First-principles data

Calculations on an O atom (bonded to 3 Al at 1.75 to 1.87 Å; 2.9 Å from the defect's centre; 2.8 Å into the amorphous Al2O3 from the interface) at an O vacancy (charge +2; 0.8 Å into the amorphous Al2O3 from the interface) in a stack of Al2O3 film on a cation-terminated (001) In0.5Ga0.5As substrate with PBEsol ΔSCF on HSE06 geometries (remark: atoms' shifts narrowly missed their lab check; one small model of the interface; the alloy is an ordered stand-in; atoms move off their sites) yield a core-level O 1s binding-energy shift (relative to the same atom without the defect) of 0.90 eV, an initial-state part of the O 1s shift (relative to the same atom without the defect) of 0.81 eV and a final-state (screening) part of the O 1s shift (relative to the same atom without the defect) of 0.09 eV.
Calculations on an O atom (bonded to 1 Si at 1.60 Å and 1 Hf at 2.00 Å with an angle of 127°; 2.9 Å from the defect's centre; 1.2 Å into the amorphous SiO2 from the interface) at an O vacancy with added N (charge -1; 0.8 Å into the orthorhombic Hf0.5Zr0.5O2 from the interface) in a stack of orthorhombic Hf0.5Zr0.5O2(100) on amorphous SiO2 with PBEsol ΔSCF on HSE06 geometries (remark: atoms' shifts narrowly missed their lab check; one small model of the interface; the alloy is an ordered stand-in; includes this model's interface dipole) yield a core-level O 1s binding-energy shift (relative to the mean line inside the orthorhombic Hf0.5Zr0.5O2 without the defect) of -0.17 eV, an initial-state part of the O 1s shift (relative to the mean line inside the orthorhombic Hf0.5Zr0.5O2 without the defect) of -0.98 eV and a final-state (screening) part of the O 1s shift (relative to the mean line inside the orthorhombic Hf0.5Zr0.5O2 without the defect) of 0.81 eV.
Calculations on Y on Al's site next to interstitial O in alpha-Al2O3 (R-3c) (charge 0, atom: O with 1 O at 1.43 Å and 3 Al at 1.85 to 1.97 Å, bonded to the defect's own O) with PBEsol ΔSCF on r²SCAN geometries (remark: such values missed their lab check) yield a core-level O 1s binding-energy shift (relative to the perfect crystal) of 2.17 eV.
With PBEsol ΔSCF on r²SCAN+rVV10 geometries, we obtain for an O atom (in C4H12NO3Si; bonded to O and C; accepting an H bond from O) of the adsorbed product of the step O-SiH2(NEt2)* + O3 → O-SiH2(NEtCHMe-OOOH)* (earlier: SiH2(NEt2)2 binds at O-H and loses NEt2 as HNEt2) on α-cristobalite SiO2(101) slab with single (Q3) silanols at a coverage of 4.9 nm⁻² (adsorbate coverage of 0.61 per nm²) (remark: not checked against measurements; the product may have lower forms; less sure, as electrons probably drifted into a level that the hole pulls down) a core-level O 1s binding-energy shift (relative to O bonded to O in gaseous O3) of -2.71 eV.
With r²SCAN ΔSCF, we obtain for an O atom (neighbours In at 2.08 Å (which has 5 O), In at 2.18 Å (5 O), In at 2.27 Å (4 O), In at 2.35 Å (5 O); 2.91 Å from the defect) at an O vacancy holding two H (charge 0; as two H on metals; the missing O was bonded to 2 In and 1 Ga; nearest metals In at 1.8 Å, In at 2.1 Å, Ga at 2.9 Å, In at 3.2 Å and In at 3.5 Å) in amorphous multicomponent oxide with In, Ga and Zn cations in a mole ratio of 10:1:1 (remark: not checked against measurements; a learned potential made the glass) a core-level O 1s binding-energy shift (relative to its element's mean in the defect-free film) of 0.02 eV.
Calculations on an O atom (neighbours Ga at 1.90 Å (which has 4 O), Ga at 1.94 Å (4 O), Zn at 2.00 Å (4 O), Zn at 2.22 Å (4 O); 2.38 Å from the defect) at an O vacancy with one H 2.4 Å away (charge -1; as H on metal; the missing O was bonded to 3 Ga; the metals nearest to the vacant site are Ga at 1.5 Å, Ga at 1.7 Å, Ga at 2.1 Å, Ga at 3.1 Å and Zn at 3.4 Å) in amorphous oxide of Ga and Zn in the atomic ratio 5:1 with LAK ΔSCF on r²SCAN geometries (remark: not checked against measurements; a learned potential made the glass; metals trap two of the electrons; without the cell's charged background, about 0.2 eV higher per unit of positive charge) yield a core-level O 1s binding-energy shift (relative to its element's mean in the defect-free film) of -0.71 eV.
With r²SCAN ΔSCF, we obtain for an O atom (neighbours Ga at 1.81 Å (which has 4 O), In at 2.07 Å (4 O), In at 2.42 Å (6 O); 2.03 Å from the defect) at an O vacancy (charge +2; the missing O was bonded to 1 In and 2 Ga; nearest metals Ga at 2.0 Å, In at 2.4 Å, Ga at 3.0 Å, Ga at 3.1 Å and Ga at 3.2 Å) in amorphous multicomponent oxide with In, Ga and Zn cations in a mole ratio of 1:2:1 (remark: not checked against measurements; a learned potential made the glass; without the cell's charged background, about 0.2 eV higher per unit of positive charge) a core-level O 1s binding-energy shift (relative to its element's mean in the defect-free film) of -0.29 eV.
Calculations on an O atom (bonded to O, and to Si of the surface; O-O 1.51 Å, O-surface Si 1.66 Å) of intact adsorbed O2 on chlorine-passivated Si0.5Ge0.5(100)-2×1 surface (one Cl on each dimer atom) (adsorbate coverage of 0.82 per nm²) with HSE06 ΔSCF on r²SCAN+rVV10 geometries (remark: not checked against measurements; one random arrangement of the alloy; at best metastable, as a reacted form is lower; a bond of the surface opens; less sure, as electrons probably drifted into a level that the hole pulls down) yield a core-level O 1s binding-energy shift (relative to O bonded to 2 H in gaseous H2O) of -2.02 eV.
With r²SCAN ΔSCF, we obtain for an O atom (neighbours Zn at 1.95 Å (which has 4 O), In at 2.11 Å (6 O), In at 2.13 Å (5 O)) in amorphous In-Ga-Zn oxide (In:Ga:Zn = 1:3:6) (defect-free, quenched sample 7) (remark: not checked against measurements; a learned potential made the glass) a core-level O 1s binding-energy shift (relative to its element's mean in the defect-free film) of -1.23 eV.
Calculations on an O atom (bonded to 1 Al at 1.75 Å and 1 Zr at 1.94 Å with an angle of 177°; 1.5 Å from the defect's centre; 0.4 Å into the amorphous Al2O3 from the interface) at an O vacancy (charge +2; 0.5 Å into the amorphous Al2O3 from the interface) in a stack of amorphous ZrO2 on amorphous Al2O3 with PBEsol ΔSCF on HSE06 geometries (remark: atoms' shifts narrowly missed their lab check; one small model of the interface; includes a wider rearrangement of the stack; not converged with the cell's size) yield a core-level O 1s binding-energy shift (relative to the same atom without the defect) of -0.09 eV and an initial-state part of the O 1s shift (relative to the same atom without the defect) of -0.03 eV.
Calculations on an O atom (neighbours Ga at 1.84 Å (which has 4 O), Ga at 1.89 Å (4 O), Zn at 2.03 Å (4 O)) in amorphous oxide of Ga and Zn in the atomic ratio 1:1 (defect-free, melt-quenched sample 8) with r²SCAN ΔSCF (remark: not checked against measurements; a learned potential made the glass) yield a core-level O 1s binding-energy shift (relative to its element's mean in the defect-free film) of 0.29 eV.
With HSE06 ΔSCF on r²SCAN geometries, we obtain for an O atom (neighbours Ga at 1.82 Å (which has 4 O), Ga at 1.86 Å (4 O), Ga at 1.95 Å (6 O); 3.97 Å from the defect) at interstitial H (charge -1; as H on metal; nearest metals Ga at 1.5 Å, Ga at 2.5 Å, Ga at 2.8 Å, Ga at 3.2 Å and Ga at 3.4 Å) in non-crystalline Ga2O3 (remark: not checked against measurements; a learned potential made the glass; usually not the lowest form at this charge; without the cell's charged background, about 0.2 eV higher per unit of positive charge) a core-level O 1s binding-energy shift (relative to its element's mean in the defect-free film) of -0.56 eV.
With PBEsol ΔSCF on HSE06 geometries, we obtain for an O atom (bonded to 1 H at 0.96 Å and 3 In at 2.20 to 2.40 Å; bonded to the added H; 2.5 Å into the amorphous InGaZn4O7 from the interface) at interstitial H (charge +1; 2.1 Å into the amorphous InGaZn4O7 from the interface) in a stack of amorphous InGaZn4O7 with an amorphous Al2O3 overlayer (remark: atoms' shifts narrowly missed their lab check; one small model of the interface) a core-level O 1s binding-energy shift (relative to the mean line inside the amorphous InGaZn4O7 without the defect) of 1.92 eV, an initial-state part of the O 1s shift (relative to the mean line inside the amorphous InGaZn4O7 without the defect) of 1.21 eV and a final-state (screening) part of the O 1s shift (relative to the mean line inside the amorphous InGaZn4O7 without the defect) of 0.71 eV.
With r²SCAN ΔSCF, we obtain for an O atom (neighbours Ga at 1.86 Å (which has 4 O), Ga at 1.92 Å (4 O), In at 2.12 Å (5 O); 2.67 Å from the defect) at an O vacancy holding one H (charge +1; as H on metal; the missing O was bonded to 2 In, 1 Ga and 1 Zn; nearest metals In at 2.0 Å, Zn at 2.1 Å, In at 2.4 Å, Ga at 3.0 Å and Ga at 3.3 Å) in amorphous multicomponent oxide with In, Ga and Zn cations in a mole ratio of 1:3:2 (remark: not checked against measurements; a learned potential made the glass; without the cell's charged background, about 0.2 eV higher per unit of positive charge) a core-level O 1s binding-energy shift (relative to its element's mean in the defect-free film) of 0.64 eV.
With LAK ΔSCF on r²SCAN geometries, we obtain for an O atom (neighbours Ga at 1.80 Å (which has 4 O), Ga at 1.86 Å (5 O), In at 2.33 Å (6 O); 2.6 Å from the defect) at an O vacancy (charge 0; the missing O was bonded to 3 Ga; nearest metals Ga at 1.6 Å, Ga at 2.0 Å, Ga at 2.1 Å, In at 3.3 Å and Ga at 3.4 Å) in amorphous oxide of In and Ga in the atomic ratio 1:2 (remark: not checked against measurements; a learned potential made the glass; includes a lasting rearrangement of the glass) a core-level O 1s binding-energy shift (relative to its element's mean in the defect-free film) of -0.29 eV.
Calculations on an O atom (in C10H14CuO4; bonded to C, and to Cu of the surface; one of 2 alike) of the adsorbed product of the step Cu(acac)2 → Cu(acac)* + acac* on bare Cu(111) (coverage 1.14 per nm²) with PBEsol ΔSCF on r²SCAN+rVV10 geometries (remark: not checked against measurements; the product may have lower forms) yield a core-level O 1s binding-energy shift (relative to O bonded to 2 H in gaseous H2O, after adding the adsorbate-free surface's work function) of -4.04 eV.